First-principles data

| compound | method | remark | result |
|---|---|---|---|
| orthorhombic Rb2PtS2(011)/B1 MgO(100) heterojunction | r2SCAN+rVV10 with HSE06 band edges | - | valence band discontinuity ΔEv (positive if higher in Rb2PtS2) 2.30 eV; conduction band discontinuity ΔEc (positive if higher in Rb2PtS2) -1.99 eV |
| monoclinic AlNbO4(001) on top of hexagonal WSe2(0001) | r2SCAN+rVV10 | - | separation work 0.303 J/m2; shortest interatomic distance across the interface 3.19 Å; interface dipole potential step ΔV 0.421 eV |
| face-centered cubic Al(100) on top of tetragonal BaHfN2(001) | r2SCAN+rVV10 | this method failed a lab check: work of separation | separation work 1.01 J/m2 |
| interface of SrZrO3 with KxNa1−xSbO3 (x = 0.5) (substrate: KTaO3(001)) | a dielectric-dependent hybrid + SOC | this method failed a lab check: barrier for electrons | conduction band discontinuity ΔEc (positive if higher in K0.5Na0.5SbO3) -4.00 eV |
| TaC deposited on InP(001) | r2SCAN with HSE06 band edges | this method failed a lab check: a barrier's change between two contacts on one III–V crystal; this method failed a lab check: a barrier's change between two nitrides or other such compounds on Si or Ge | Schottky barrier to the conduction band 0.423 eV; Schottky barrier to the valence band 0.913 eV |
| MoSTe/MoxW1−xSe2 (x = 0.75) vdW heterojunction | r2SCAN+rVV10 | - | interlayer binding energy per unit area 18.0 meV Å⁻²; vdW gap width 3.73 Å; potential step due to the interface dipole -0.130 eV |
| P6422 TaSi2(10-10) on P21/m V2O5(001) | r2SCAN+rVV10 | this method failed a lab check: work of separation | separation work 2.53 J/m2 |
| cubic Ba2MgWO6(100)/cubic Si(100) heterojunction | r2SCAN+rVV10 with HSE06 band edges | - | valence band discontinuity ΔEv (positive if higher in Ba2MgWO6) -3.04 eV; conduction band discontinuity ΔEc (positive if higher in Ba2MgWO6) 0.137 eV |